First-principles data

formula	symmetry	case	functional	remark	result	experimental value
niobium(IV) oxide	I4_1/amd	ε_biax = -1% in the (001) plane	SevenNet-l3i5 (machine-learned potential)	-	E_strained − E_unstrained 4.234 meV per atom; mean in-plane stress σ∥ (positive = tensile) -5.616 GPa	-
fluorite-type magnesium difluoride	Fm-3m	at 16 GPa	GW (G0W0@LDA)	-	computed energy band gap 11.80 eV	MgF2 (P42/mnm) at ambient pressure: optical gap = 11.8 eV (single crystal)
MgMnSe2	P-4m2	-	DFT (PBE)	-	S-wave velocity of the polycrystalline material 1.979 km/s; Debye temperature (elastic) 224.4 K	-
WMoTe4	-	sheet, +1.5% uniaxial strain along a shortest lattice vector	GLLB-SC	-	hole conductivity effective mass (directional harmonic mean) 0.498 m₀	-
N8Pb3Si3	C2	-	DFT (PBEsol)	-	E_form 0.00 eV/atom	-
Ga3PSb2	C222_1	-	r2SCAN+rVV10	doubtful: it includes the strain energy of another functional's geometry	energy relative to the I-4m2 ordering -27.90 meV per atom	-
AlGaN2	P3m1	-	DFT (PBE)	-	cell volume per atom 11.2 A^3/atom	-
Se5Te4	P1	P1 atomic arrangement with 67% mixed pairs	DFT (PBE)	doubtful: it includes the strain energy of another functional's geometry	ΔE relative to the P1 ordered structure (89% unlike pairs) 11.32 meV per atom	-